DFT results

O8Ti3V (Cmmm) (biaxially strained by -1.2% in the (100) plane) was studied in GGA-PBEsol, where its mean atomic volume equals 10 Å³/atom.
NdSe (Fm-3m) (on the lattice of NdTe) was studied in GGA-PBE, where its DOS near EF (about ±0.2 eV) equals 2.825 states/eV per atom, its Fermi velocity averaged over the Fermi surface equals 0.779 10⁵ m/s, its spin polarization near the Fermi level equals 91.61 % and its maximum local spin moment equals 3.373 μ_B. Experimentally, unstrained NdSe (cubic, Fm-3m) has an ordered moment of 1.57 μB (for Nd, 4.2 K).
Within GW (G0W0@PBE), Li4PCl (R-3m) (-1% biaxial strain in the (0001) plane) is found to have a theoretical direct band gap of 1.860 eV.
AlB2N3 (Fmm2) (at 1 GPa) was studied in rev-vdW-DF2, where its average electron effective mass equals 0.48 m_0.
Within RPBE, AuCuO2 (R-3m) is found to have a DOS near EF (about ±0.2 eV) of 0.538 states/eV per atom and a Fermi velocity averaged over the Fermi surface of 2.974 10⁵ m/s.
Within MACE-MPA-0 (machine-learned potential), AlGa4InN6 (P3m1) is found to have an incompressibility of 155 GPa.
BiCa2O6Ta (I4/m) was studied in HSEsol, where its theoretical band gap equals 3.5 eV.
CaHfCu7Hg3 (Pm) was studied in GGA-PBEsol, where its DOS near EF (about ±0.4 eV) equals 0.475 states/eV per atom.
CGeSi4 (Imm2) (+1% axial strain in the [001] direction) was studied in GFN1-xTB (tight binding), where its mean atomic volume equals 19 Å³/atom.
Within rev-vdW-DF2, Cl6CrNi (R3) (remark: not the ground state) is found to have a total magnetic moment per atom of 0.2 μ_B/atom.
RbYAl8 (C2/m) (+1% biaxial strain in the (010) plane) was studied in DFT-LDA, where its mean atomic volume equals 21 Å³/atom.
Within PBE+D3(BJ), Re2S7SeTa2 (P3m1) is found to have a formation enthalpy of -0.8 eV/atom.
Within PET-MAD-S 1.6 (machine-learned potential), IrPtSi2 (P2_1/m) (biaxially strained by +0.75% in the (100) plane) is found to have a mean atomic volume of 15 Å³/atom.
C2TaV (P-6m2) was studied in PET-OMat-S (machine-learned potential), where its mean atomic volume equals 12 Å³/atom.
GaO3Y (P6_3/mmc) was studied in TPSS, where its directional harmonic mean hole mass ⟨1/mh*⟩⁻¹ equals 1.167 m_0.
BaO3Re (P6_3/mmc) was studied in GGA-PBE, where its mean atomic volume equals 16 Å³/atom.
Within PBE+U, Cu3MnO3 (P4_2/mnm) is found to have a theoretical E_CBM − E_VBM over the mesh k-points only (may exceed the true Eg, taken as 0 if below 0.1 eV) of 0.00 eV.
Within GGA-PBEsol, Al3GaN4 (P-4m2) (biaxially strained by -3.6% in the (110) plane) is found to have an average electron effective mass of 0.37 m_0.
O2Zr (Pca2_1) (biaxially strained by -2% in the (001) plane) was studied in GGA-PBEsol (remark: doubtful), where its directional harmonic mean hole mass ⟨1/mh*⟩⁻¹ equals 2.342 m_0.
LiZn2 (P6/mmm) was studied in GGA-PBEsol, where its elastic Debye temperature θD equals 338.3 K.
Within r2SCAN meta-GGA, an atomically thin sheet of HgPbSe2 (-1.5% in-plane biaxial strain) (remark: doubtful) is found to have an ionisation energy of 5.8 eV.
Within GGA-PBE, NbO10Ta3 (Pm) (+1% axial strain in the [001] direction) is found to have a mean atomic volume of 14 Å³/atom.
AlBAs2 (P3m1) was studied in GGA-PBEsol, where its DOS near EF (about ±0.2 eV) equals 0.313 states/eV per atom.
Within GGA-PBEsol, cubic perovskite O3SnSr is found to have a lowest zone-center optical phonon frequency (negative if imaginary) of 60.64 cm^-1, an average high-frequency dielectric constant of 4.304, an orientationally averaged refractive index in the long-wavelength limit of 2.075 and a double refraction (ne − no) of 0.000.
Cd2Te5Zn3 (R3m) was studied in SevenNet-l3i5+D3(BJ) (machine-learned potential), where its elastic stiffness coefficient c44 equals 12.52 GPa, its Poisson's ratio (Hill) equals 0.352, its longitudinal wave velocity of the polycrystalline aggregate equals 3.339 km s⁻¹, its S-wave velocity of the polycrystalline material equals 1.594 km s⁻¹ and its elastic Debye temperature θD equals 170.2 K.
La4Ni3O10 (I4/mmm) was studied in PBE+U, where its theoretical E_CBM − E_VBM over the mesh k-points only (may exceed the true Eg, taken as 0 if below 0.1 eV) equals 0.00 eV.
BPd5 (I4/mmm) (+1.2% axial strain in the [110] direction) was studied in PET-OMAD-S (machine-learned potential), where its mean atomic volume equals 14 Å³/atom.
AgAuS (Cmcm) was studied in PBE+D3(BJ), where its mean atomic volume equals 20 Å³/atom.
C2LuNb (R-3m) was studied in LDA+U, where its electronic DOS g(EF) equals 0.162 states/eV per atom and its Fermi velocity averaged over the Fermi surface equals 5.220 10⁵ m/s.
GdGe2Mn2 (I4/mmm) was studied in r2SCAN meta-GGA, where its theoretical band gap equals 0.0 eV.
HfO8TiZr2 (Pm) was studied in HSE03, where its theoretical band gap equals 4.7 eV.
Within r²SCAN+rVV10, NbSTaTe3 (P3m1) is found to have a DOS near EF (about ±0.2 eV) of 0.971 states/eV per atom.